Simulation summary

substitutional vanadium (V on S) in free-standing 1L 2H-MoS₂ by HSE06 hybrid DFT (remark: such sites, shapes and spins missed their lab check) -> distance from the V atom to its nearest neighbour, S (charge +1) 2.50 Å, Bader charge of the V atom (charge +1) 1.07 e, distance from the V atom to its nearest neighbour, Mo (charge 0) 2.62 Å, Bader charge of the V atom (charge 0) 1.02 e, distance from the V atom to its nearest neighbour, Mo (charge -1) 2.65 Å, Bader charge of the V atom (charge -1) 0.91 e
fluorinated (0001) surface of α-Al₂O₃ with a bridging F density of 15.3 nm⁻², surface Al atom (bonded to 3 O and 2 F; 1.2 Å below the adsorbate-free surface's top heavy atom) beside reacted SiH2 (turned into FH2Si (with F from the slab, on Al)), surface coverage 0.73 nm⁻² by HSE06 ΔSCF on r2SCAN+rVV10 geometries (remark: its lab check passed, but had no case like this; other products may be lower) -> core-level Al 2p3/2 binding-energy shift (relative to the substrate's own line) 0.35 eV
(3-aminopropyl)triethoxysilane adsorbed on TiN(111), with a full layer of NH in the places of the next N, intact molecule, surface coverage 0.68 nm^-2 by vdW-DF2 (remark: not checked against measurements; an idealized termination) -> adsorption energy (negative if bound) -0.86 eV
interstitial H in amorphous In-Ga-Zn oxide (In:Ga:Zn = 4:2:3), mean over samples, Fermi level at the conduction band minimum, against ½H2 by DD-PBE0 (remark: a learned potential made the glass; not checked against measurements) -> formation energy at the most stable site (charge +1) -0.98 eV, formation energy at the most stable site (charge -1, counting only the hydride at -1) 0.21 eV
near-interfacial V_O defect with one N atom added, a-Al₂O₃ on a-InGaZn₄O₇, 1.9 angstroms inside the Al₂O₃ (amorphous) from interface 1 by HSE06 hybrid DFT (remark: one site in one model; this method missed its lab check) -> isotropic N-14 hyperfine coupling of the atom with the most spin (charge state 0) 24.3 MHz
a-In–Ga–Zn–O with cation ratio In:Ga:Zn = 2:1:2, O atom (neighbours Zn at 1.93 Å (which has 4 O), In at 2.09 Å (5 O), In at 2.14 Å (6 O); 2.01 Å from the defect) at an O vacancy (charge +2; the missing O was bonded to 2 In and 2 Zn; nearest metals Zn at 1.8 Å, In at 2.3 Å, Zn at 2.9 Å, In at 2.9 Å and Zn at 3.2 Å), broadening = 1 eV, energy calibrated to expt. ZnO peak by LAK with a full core hole on r2SCAN geometries (remark: not checked against measurements; a learned potential made the glass) -> peak cross-section of the O K-edge absorption (1st of 6 peaks) 0.90 Mb, peak cross-section of the O K-edge absorption (2nd of 6 peaks) 0.74 Mb, peak cross-section of the O K-edge absorption (3rd of 6 peaks) 0.68 Mb, peak cross-section of the O K-edge absorption (4th of 6 peaks) 0.58 Mb, peak cross-section of the O K-edge absorption (5th of 6 peaks) 0.50 Mb, peak cross-section of the O K-edge absorption (6th of 6 peaks) 0.35 Mb
an O vacancy with added 2 H near the interface of amorphous SiO2 on amorphous InGaZnO4, 1.3 Å into the amorphous InGaZnO4 from interface 1 by TASK (remark: one site in one model; shallow levels aren't counted; the passivant doesn't stay bonded at the defect; includes a wider rearrangement of the stack) -> stable charge with the Fermi level at the VBM of amorphous InGaZnO4 4 e, stable charge with the Fermi level at the CBM of amorphous InGaZnO4 2 e
sinoite (Si₂ON₂), Ta interstitial by DD-RSH-CAM (remark: a lower state may be missing; this method missed its lab check on levels) -> emission width at 300 K (hole capture at charge +1) 0.68 eV